Calculated properties

With DFT (r2SCAN), we obtain for neodymium titanium tantalum oxide (NdTiTaO<sub>6</sub>) (space group Pmc2<sub>1</sub>) a formation energy from the elements of -3.45 eV/atom.